Computed values

- Cu2SSe (space group P3m1), -0.75% uniaxial strain along [0001]: LDA density of states within about 0.4 eV of the Fermi level 0.354 states/eV per atom